Computed values

Al5 Mn2 V1 (No. 139)
functional: SevenNet-0 (machine-learned potential)
remark: doubtful: it relaxed to a cell whose proportions differ from the given one's by over 8%
C44: 54.11 GPa
Poisson's ratio (Voigt–Reuss–Hill average): 0.396
longitudinal wave velocity of the polycrystalline aggregate: 5.869 km s⁻¹
polycrystalline shear wave velocity: 2.437 km s⁻¹
Debye temperature from elastic constants: 341.3 K

As5 Ga7 Sb2 (No. 160)
functional: PET-OMat-S+D3(BJ) (machine-learned potential)
C44: 31.62 GPa
Poisson's ratio (Voigt–Reuss–Hill average): 0.252
theoretical Vickers hardness (Hv, empirical model): 5.348 GPa

Nb1 Se1 (No. 187)
functional: SevenNet-l3i5 (machine-learned potential)
C44: 31.78 GPa
Poisson's ratio (Voigt–Reuss–Hill average): 0.394
longitudinal wave velocity of the polycrystalline aggregate: 4.825 km s⁻¹
polycrystalline shear wave velocity: 2.021 km s⁻¹
Debye temperature from elastic constants: 256.6 K

Al3 Ga2 Mg3 Pd1 (No. 189)
functional: PET-OMat-S (machine-learned potential)
C44: 27.25 GPa
Poisson's ratio (Voigt–Reuss–Hill average): 0.359
longitudinal wave velocity of the polycrystalline aggregate: 4.846 km s⁻¹
polycrystalline shear wave velocity: 2.271 km s⁻¹
Debye temperature from elastic constants: 289.4 K